Simulation summary

r2SCAN run on Ag₆SeSF₂ (P1) (remark: signs depend on the cell's orientation) finished: piezoelectric polarisation per unit strain, e31 = 0.12 C/m2, piezoelectric polarisation per unit strain, e32 = 0.28 C/m2, piezoelectric polarisation per unit strain, e33 = -0.05 C/m2, piezoelectric polarisation per unit strain, e34 = 0.19 C/m2, piezoelectric polarisation per unit strain, e35 = -0.07 C/m2, piezoelectric polarisation per unit strain, e36 = -0.34 C/m2
r2SCAN run on tantalum hemicarbide (Ta₂C) (Pbcn) finished: rms vibrational amplitude of Ta in the a direction at 298 K = 0.049 Å, r.m.s. amplitude of vibration of tantalum parallel to the b axis at 298 K = 0.049 Å, r.m.s. amplitude of thermal vibration of Ta along the c-axis at T = 298 K = 0.050 Å, rms vibrational amplitude of C in the a direction at 298 K = 0.059 Å, r.m.s. amplitude of vibration of carbon parallel to the b axis at 298 K = 0.059 Å, r.m.s. amplitude of thermal vibration of C along the c-axis at T = 298 K = 0.056 Å